| Crystal | Symmetry | Case | Functional | Remark | Result |
|---|---|---|---|---|---|
| MgYPd4Sn2 | R-3m | (10-10) surface, 5.3 Å film | HSE06 | - | work function 3.84 eV |
| intermetallic MgPtPdAl | F-43m | - | PBEsol | - | cell volume per atom 14.7 A^3/atom |
| cadmium oxide (CdO) | - | (110)-oriented slab, ≈11-Å-thick layer | HSE06 | - | computed minimum vertical band gap 2.137 eV |
| VWPt6 | P-6m2 | - | HSE06 | - | electronic density of states near the Fermi level (within about 0.4 eV) 0.442 states/eV per atom |
| (110) BSi2As surface | I-42d | 3.6 Å slab | PBEsol+D3(BJ) | doubtful: it includes the strain energy of another functional's geometry | surface formation energy 1.65 J m⁻² |
| SrAg2GaSn | Imm2 | - | HISS | - | electronic density of states near the Fermi level (within about 0.4 eV) 0.352 states/eV per atom |
| LiCNS | Pnma | (010) surface, 9.1 Å film | PBEsol | - | E_vac − E_VBM 6.06 eV |
| intermetallic CaLa2Zn | P4mm | neutral missing Zn atom (VZn), vs. pure elements, 32 atoms/cell | MACE-MPA-0 (machine-learned potential) | - | energy of formation 0.99 eV |
| titanium cobalt nickel silicide (TiCo2NiSi2) | Pmn21 | (100) face, 3.6 Å slab | LDA | doubtful: the gap is so narrow that the bands may be crossed or inverted | computed minimum vertical band gap 0.129 eV |
| zirconium bismuth arsenide (Zr2BiAs) | P63/mmc | In on the Bi site (InBi), substitution level 1/8 | PBEsol | - | electronic density of states near the Fermi level (within about 0.4 eV) 0.445 states/eV per atom |
| (100) Cs2MnF2Cl4 surface | I4/mmm | 6.9 Å slab | HISS | - | computed VBM–CBM gap 2.67 eV |
| palladium selenide (PdSe2) | P21/c | Co on the Pd site (CoPd), substitution level 1/12 | HSE06 | doubtful: it includes the strain energy of another functional's geometry | substitution energy E_sub 3.09 eV |
| (100) NpOS surface | P4/nmm | 9.4 Å slab | PBEsol | - | average nearest-neighbor distance ⟨d_NN⟩ 2.375 Å; distance between the top and bottom atomic planes of the slab 8.652 Å; minimum interatomic distance 2.098 Å |
| (110) intermetallic NbW5Mo4 surface | P4/mmm | 4.5 Å slab | r2SCAN | - | surface formation energy 3.09 J m⁻² |
| (010) Ge5Si surface | P21/m | d_slab = 8.0 Å, hydrogen termination | LDA | doubtful: it includes the strain energy of another functional's geometry | surface energy referenced to the bulk and molecular H2 0.265 J m⁻² |
| sodium chromium fluoride (Na2CrF4) | P21/c | O on the F site (OF) (3-fold site), substitution level 1/16 | LDA | - | computed largest spacing between adjacent energy levels near the Fermi level 0.569 eV; computed energy separation between the highest filled and lowest empty states 0.569 eV |
| CuGaSiO4 | I212121 | neutral missing Cu atom (VCu), 28 atoms/cell | r2SCAN | - | computed largest spacing between adjacent energy levels near the Fermi level 1.184 eV; computed energy separation between the highest filled and lowest empty states 0.000 eV |
| intermetallic Pd2Au8Ag | - | (110)-oriented slab, film thickness ~8 Å, plane indexed on the ordered lattice | PBEsol | - | unit cell dimension a 6.394 Å; unit-cell edge length b 7.534 Å; average nearest-neighbor distance ⟨d_NN⟩ 2.763 Å; out-of-plane distance between the outermost atoms 7.102 Å |
| In3GaAl4N8 | P-4 | neutral Ga-on-In antisite (site 2 of 2), 32-atom cell | HSE06 | - | computed largest spacing between adjacent energy levels near the Fermi level 2.969 eV; computed energy separation between the highest filled and lowest empty states 2.969 eV |
| lanthanum indium germanide (La2InGe) | Amm2 | (110) face, 9.4 Å slab | PBEsol | - | surface formation energy 0.88 J m⁻² |
| cadmium tin iodide (CdSn2I6) | C2/m | two-dimensional structure, 2-layer-thick film | HSE12s | - | computed VBM–CBM gap 2.53 eV |
| cesium scandium copper telluride (CsSc3Cu2Te6) | C2/m | neutral missing Sc atom (VSc) (7-fold site), vs. pure elements, 36 atoms/cell | PBEsol | doubtful | energy of formation 4.13 eV |
| InSiTe3 | P-31m | W on the In site (WIn), substitution level 1/6 | HSE06+D3(BJ) | - | computed largest spacing between adjacent energy levels near the Fermi level 0.715 eV; computed energy separation between the highest filled and lowest empty states 0.715 eV; total spin moment per cell 3 μB; highest spin magnetic moment among all atomic sites 2.117 μB |
| intermetallic ScNb2Rh9 | P4/mmm | - | PBEsol | - | ΔH_f -0.57 eV per atom |